Calculations on a Ga atom (neighbours O at 1.85, 1.86, 1.88, 1.89 and 2.33 Å; nearest metal Ga at 2.89 Å) in amorphous indium gallium zinc oxide with an atomic ratio of In:Ga:Zn = 1:3:2 (quenched structure 8, no defects) with HSE06 ΔSCF on r2SCAN geometries (remark: not checked against measurements; a learned potential made the glass) yield a Ga 2p chemical shift in binding energy, referenced to the average of all Ga sites in the defect-free film of -0.07 eV.
With r2SCAN ΔSCF on HSE06 geometries, we obtain for a Ga atom (bonded to 4 O at 1.85 to 1.87 Å; 3.8 Å from the defect's centre; 3.6 Å into the amorphous In3GaZn2O8 from the interface) at an O vacancy with added 2 H (charge +2; 1.3 Å into the amorphous In3GaZn2O8 from the interface) in a stack of amorphous HfO2 on amorphous In3GaZn2O8 (remark: atoms' shifts narrowly missed their lab check; one small model of the interface) a core-level shift (CLS) of Ga 2p from its mean binding energy inside the pristine (defect-free) amorphous In3GaZn2O8 of 0.84 eV.
Calculations on a Ga atom (neighbours O at 1.82, 1.85 and 1.86 Å; H at 1.56 Å; nearest metal Ga at 3.02 Å; 1.56 Å from the defect) at an O vacancy holding one H (charge +1; as H on metal; the missing O was bonded to 2 In and 2 Ga; nearest metals Ga at 1.9 Å, In at 2.3 Å, Ga at 2.4 Å, In at 2.5 Å and Ga at 3.4 Å) in amorphous indium-gallium oxide (3:1 In:Ga) with HSE06 ΔSCF on r2SCAN geometries (remark: not checked against measurements; a learned potential made the glass; the structure isn't a minimum in HSE06; includes a lasting rearrangement of the glass; without the cell's charged background, about 0.2 eV higher per unit of positive charge) yield a Ga 2p chemical shift in binding energy, referenced to the average of all Ga sites in the defect-free film of -0.14 eV.
Calculations on the metal atom (of those within 4 Å) whose 1s level changes most at interstitial H (charge +1) in amorphous indium gallium zinc oxide with an atomic ratio of In:Ga:Zn = 4:1:1 with HSE06 ΔSCF on r2SCAN geometries (remark: not checked against measurements; a learned potential made the glass; without the cell's charged background, about 0.2 eV higher per unit of positive charge; some sites aren't minima in HSE06; some sites include a lasting rearrangement of the glass) yield a Ga 2p ⟨ΔE_b⟩ over 4 Ga sites (zero at the mean Ga binding energy of the film without defects) of 0.20 eV, a lowest Ga 2p chemical shift from the mean gallium binding energy in the defect-free film (4 sites where the atom is gallium) of -0.52 eV, an E_b(Ga 2p, highest of 4 Ga sites) − E_b(Ga 2p, defect-free film mean) of 0.62 eV, an In 3d ⟨ΔE_b⟩ over 22 In sites (zero at the mean In binding energy of the film without defects) of 0.23 eV, a lowest In 3d chemical shift from the mean indium binding energy in the defect-free film (22 sites where the atom is indium) of -0.40 eV and an E_b(In 3d, highest of 22 In sites) − E_b(In 3d, defect-free film mean) of 0.79 eV.